DFT results

| compound | symmetry | system | method | remark | lattice thermal conductivity at room temperature with defect scattering from force-constant changes only (defect mass neglected) [W/(m K)] |
|---|---|---|---|---|---|
| diamond cubic Si | Fd3̄m | Zn interstitial, uncharged defects, concentration 1×10^20 cm^-3 | HSE06 (partly with r2SCAN force constants) + T-matrix and Boltzmann transport | the same calculation in r2SCAN missed its lab check; from a small supercell, whose images affect the defect strongly | 132 |